{"formula": "orthorhombic Bi1 Cs2 H2 In1", "sg": "Imm2", "xc": "r2SCAN+rVV10", "calculated smallest valence-to-conduction band separation at the same k-point [eV]": 1.57}
{"formula": "tetragonal Ag1 Ba1 F1 Te1", "sg": "P4/nmm", "xc": "DFT-HSE06", "calculated smallest valence-to-conduction band separation at the same k-point [eV]": 2.52}
{"formula": "orthorhombic Cu1 N3", "sg": "Cmcm", "xc": "DFT-HSE06", "calculated smallest valence-to-conduction band separation at the same k-point [eV]": 3.56, "observed": "Cu1 N3 (I41/a): band gap = 4.17 eV"}
{"formula": "trigonal Ge4 Se3 Te1", "sg": "P3m1", "xc": "DFT-HSE06", "calculated smallest valence-to-conduction band separation at the same k-point [eV]": 0.29}
{"formula": "orthorhombic K1 O6 Sb1 W1", "sg": "Ima2", "xc": "DFT-HSE06", "calculated smallest valence-to-conduction band separation at the same k-point [eV]": 4.67}
{"formula": "rhombohedral In1 Se2 Tl1", "sg": "R-3m", "xc": "DFT-HSE06", "calculated smallest valence-to-conduction band separation at the same k-point [eV]": 1.07, "observed": "In1 Se2 Tl1 (TlSe type, I4/mcm): smallest direct gap = 1.36 eV (single crystal, forbidden direct transition, extrapolated to zero pressure, optical absorption)"}
{"formula": "cubic Cl4 Ge1", "sg": "I-43m", "xc": "DFT-HSE06", "calculated smallest valence-to-conduction band separation at the same k-point [eV]": 5.82}
{"formula": "trigonal Ca1 O6 Ta2", "sg": "P-31m", "xc": "DFT-HSE06", "calculated smallest valence-to-conduction band separation at the same k-point [eV]": 5.87, "calculated fundamental gap including spin–orbit effects [eV]": 5.84, "observed": "Ca1 O6 Ta2 (phase not stated): band gap = 4.0 eV"}
{"formula": "triclinic F8 H4 K2 Pd1", "sg": "P-1", "xc": "DFT-HSE06", "calculated smallest valence-to-conduction band separation at the same k-point [eV]": 4.15}
{"formula": "ZnGeS2", "sg": "Pnma", "xc": "DFT-HSE06", "calculated smallest valence-to-conduction band separation at the same k-point [eV]": 2.40}
{"formula": "ZnGaGeP3", "sg": "Cm", "xc": "DFT-HSE06", "calculated smallest valence-to-conduction band separation at the same k-point [eV]": 1.49, "crystallographic density Dx [g/cm^3]": 4.11, "decomposition energy (negative if stable) [meV per atom]": 16}
{"formula": "β-NaGaO2", "xc": "DFT-HSE06", "calculated smallest valence-to-conduction band separation at the same k-point [eV]": 4.66}
{"formula": "cubic Lu2 Sn1 Te4", "sg": "Fd-3m", "xc": "DFT-HSE06", "calculated smallest valence-to-conduction band separation at the same k-point [eV]": 1.30}
{"formula": "orthorhombic As1 P1 Zn1", "sg": "Pna2_1", "xc": "r2SCANh", "calculated smallest valence-to-conduction band separation at the same k-point [eV]": 2.47, "crystallographic density Dx [g/cm^3]": 4.40}
{"formula": "monoclinic F6 Hg3 Si1", "sg": "P2/m", "xc": "DFT-HSE06", "calculated smallest valence-to-conduction band separation at the same k-point [eV]": 1.93}
{"formula": "rhombohedral Hg1 I1", "sg": "R-3m", "xc": "HSE06+D3", "calculated smallest valence-to-conduction band separation at the same k-point [eV]": 2.75, "crystallographic density Dx [g/cm^3]": 6.95, "observed": "Hg1 I1 (tetragonal, I4/mmm): density = 7.7 g/cm³"}